[diffusion Monte Carlo on cohesion (with LDA's fixed nodes, against r2SCAN+rVV10)] BaS2 (C2/c): correction by diffusion Monte Carlo to the cohesive energy = -0.24 eV per atom
[diffusion Monte Carlo on cohesion (with LDA's fixed nodes, against r2SCAN)] CaBe2As2 (P-3m1): correction by diffusion Monte Carlo to the cohesive energy = -0.26 eV per atom
[diffusion Monte Carlo on cohesion (with LDA's fixed nodes, against r2SCAN)] SiSe (silicon monoselenide) (Pnma): correction by diffusion Monte Carlo to the cohesive energy = -0.01 eV per atom
[diffusion Monte Carlo on cohesion (with LDA's fixed nodes, against r2SCAN+rVV10)] Ca3P4 (Fdd2): correction by diffusion Monte Carlo to the cohesive energy = -0.41 eV per atom